Calculated properties

Ru(dmbd) adsorbed on Ru/Si-terminated CsCl-type RuSi(110), dmbd: 2,3-dimethylbutadiene | rev-vdW-DF2 | shortest bond from adsorbate Ru to surface Si: 2.28 Å | shortest bond from adsorbate Ru to surface Ru: 2.52 Å | longest Ru-C bond length within the adsorbate: 2.25 Å | longest C-C bond length within the adsorbate: 1.50 Å